compound & case & method & net magnetic moment [μB/atom] \\
\hline
L12 FePd3 (111) & 6.6 Å thick & r2SCAN & 1.08 \\